Computed values

| Formula | Functional | Remark | Harmonic free energy of adsorption at 10 Pa and 200 °C [eV] | Harmonic free energy of adsorption at 10 Pa and 300 °C [eV] | Harmonic free energy of adsorption at 10 Pa and 400 °C [eV] |
|---|---|---|---|---|---|
| MoHCp(CO)3 adsorbed on Mo(110) | r²SCAN+rVV10//rev-vdW-DF2 | the same calculation in rev-vdW-DF2 missed its lab check on binding energies; some starts fell apart, so it may be short-lived | -4.42 | -4.08 | -3.74 |